Calculated properties

Compound  Space group  Method  Result
GaZrF₅  P2₁/c  r²SCAN  magnitude of CQ(Zr) 18.7 MHz; highest NQR transition frequency for Zr 5.20 MHz
Sr₂YWO₆  P2₁/c  r²SCAN+U  magnetic Curie temperature 6.3 K; mean-field estimate of the ordering temperature 13 K; paramagnetic Curie–Weiss temperature 13 K; magnon bandwidth 22 meV
Li4Ni2OF7  Cm  r²SCAN+U  average volume per atom 10.2 A^3/atom
BaIn₃Ga  I4mm  r²SCAN  B0 43 GPa
Ca₂Ag₃AsO₆  C2/m  r²SCAN  electron effective mass at 4° from the normal to the ab plane 0.28 m_e; me*[010] 0.69 m_e; electron m* at 4° relative to the a axis 0.82 m_e
YMgNi  P6̄2m  r²SCAN  E_f -0.26 eV/atom
K₄Mo₃O₇(O₂)₄·2H₂O  P1̄  r²SCAN  electron effective mass in a direction tilted 13 degrees from the c axis 23 m_e; me* at 12° from the (100) plane normal 37 m_e
Ni₃Te₂Se₄  C2/m  r²SCAN  average net Bader charge per Ni atom 0.40 e; average net Bader charge per Te atom 0.10 e; average net Bader charge per Se atom -0.35 e
Rb₂Cu₂TiS₄  P4₂/mcm  r²SCAN  S 3p electron count per atom (filled states) 4.9; DOS-weighted average of E − E_VBM over occupied S 3p states -2.99 eV
TmAuGe  P63mc  r²SCAN  Im ε_inter at ħω = 0.5 eV 13; Im ε_inter at ħω = 0.75 eV 16; Im ε_inter at ħω = 1 eV 12; Im ε_inter at ħω = 1.25 eV 12; Im ε_inter at ħω = 1.5 eV 15; Im ε_inter at ħω = 2 eV 26
ZrTiN₂  R3̄m  r²SCAN  L* (CIELAB colour) 91; color coordinate a* -4; yellowness (b*) 32; C* 32
Ca₂Rh₅GeSi₂  P4/mbm  r²SCAN  Im ε_inter at ħω = 3 eV 11; Im ε_inter at ħω = 5 eV 8.8
La2Ir3AgGe4  P-4m2  r²SCAN  average volume per atom 19.3 A^3/atom
MnTi₂(PO₄)₃  R3̄c  r²SCAN+U shifted to the HSE06 gap  static refractive index n(0) 2.95; ε∞ 8.69; refractive index at 589 nm 1.76; optical anisotropy Δn in the long-wavelength limit 2.492; Δn at 589 nm 0.321; direct absorption edge (α = 1 μm⁻¹) 0.42 eV
Ca₂RhPt₂  Immm  r²SCAN  E_f -0.81 eV/atom
C₇H₆BrN₃O  P1̄  r²SCAN+rVV10  closest H–N contact distance 1.03 Å; closest C–H contact distance 1.08 Å; closest C–O contact distance 1.24 Å; closest C–N contact distance 1.31 Å; dNN(C–C) 1.38 Å; closest C–Br contact distance 1.90 Å
CuRhSnS4  Imma  r²SCAN + SOC  SOC-induced valence-band spin splitting 0.00 meV; VB spin-splitting coefficient α 0.00 eV Å; conduction-band spin splitting 0.00 meV; CB spin-splitting coefficient α 0.00 eV Å
Ti₆TaPt₅  P2/m  r²SCAN  average volume per atom 15.8 A^3/atom
BaAu2Zn2In  P-3m1  r²SCAN  Im ε_inter at ħω = 3 eV 8.1; Im ε_inter at ħω = 5 eV 4.1
CsGeVI₆  C2  r²SCAN+U+rVV10  effective density of states at the valence band edge at room temperature 7.4e+19 cm⁻³; energy separation to the next valence band of the same spin 0.53 eV; energy separation between the spin-up and spin-down valence-band maxima 0.23 eV
HfZrAg₂Ge₄  P4mm  r²SCAN  Im ε_inter at ħω = 3 eV 15; Im ε_inter at ħω = 5 eV 11
Zr₂VPtN  P4/mmm  r²SCAN  B0 192 GPa
C17H17FO2  P-1  r²SCAN+rVV10  band-gap shift per unit pressure -81.9 meV/GPa; calculated slope of Eg versus the natural logarithm of volume 1.01 eV; calculated hydrostatic deformation potential of the lowest direct gap (dE/d ln V) 0.95 eV; bulk modulus 12.3 GPa
YPt₂GaAl  I4̄m2  r²SCAN  width of the energy range where the principal components of Re ε differ in sign 0.00 eV; average imaginary part of the interband relative permittivity (800–2500 nm) 37
Mg₃InGa  P2₁/m  r²SCAN  D(EF) 0.32 per eV per atom
CsAc2PtO5  P4/mbm  r²SCAN  electric field gradient Vzz at Cs -11.7 ×10²¹ V/m²; asymmetry parameter of the electric field gradient at Cs 0.00; magnitude of CQ(Cs) 0.969 MHz; highest NQR transition frequency for Cs 0.208 MHz; electric field gradient Vzz at Ac 29.1 ×10²¹ V/m²; asymmetry parameter of the electric field gradient at Ac 0.06
Y3Ni4Ga2  C2/m  r²SCAN  E_f -0.56 eV/atom
SrMg₂N₂  P3̄m1  r²SCAN + SOC  SOC-induced valence-band spin splitting 0.00 meV; VB spin-splitting coefficient α 0.00 eV Å; conduction-band spin splitting 0.00 meV; CB spin-splitting coefficient α 0.00 eV Å
YAgW₂O₈  P2/c  r²SCAN  calculated Eg (direct) 2.41 eV; bandgap calculated with spin–orbit coupling (SOC) 2.18 eV
Mg₆Pd₅In  Immm  r²SCAN  D(EF) 0.33 per eV per atom
HgAlIO₆  P3̄1c  HSE  calculated band gap 2.57 eV
Y₄Pt₃Cu  Pm  r²SCAN  PDOS(EF) of yttrium 4d orbitals per eV per atom of Y 0.79; PDOS(EF) of platinum 5d orbitals per eV per atom of Pt 0.12; PDOS(EF) of copper 3d orbitals per eV per atom of Cu 0.064